First-principles data

| Formula | System | Method | Remark | ALD window start temperature (temperature scan 50 to 400 °C) [°C] |
|---|---|---|---|---|
| thermal ALD of Rh on Rh(111) from Rh(hfac)(CO)2, then CH3CH2I, then H2 | doses: 10 Pa for 2 s then 100 Pa for 10 s then 100 Pa for 10 s, with 5 s purges, hfac: hexafluoroacetylacetonate | a mean-field microkinetic model on r²SCAN+rVV10//rev-vdW-DF2 (worse than guessing on published processes) | this model missed its lab check; the model has no sink for the precursor's carbon, so any that stays limits growth; the slab's lower magnetic state isn't used | 175 |
| Cp2Ru + N2H4 thermal ALD of Ru on an Ru(0001) substrate | doses: 10 Pa for 2 s then 100 Pa for 10 s, with 5 s purges | a mean-field microkinetic model on optB88-vdW//rev-vdW-DF2 (worse than guessing on published processes) | this model missed its lab check; the model has no sink for the precursor's carbon, so any that stays limits growth; near this end, deposition starts late, within 200 more cycles; near this end, the cycles swing, perhaps falsely, and their mean is taken | 375 |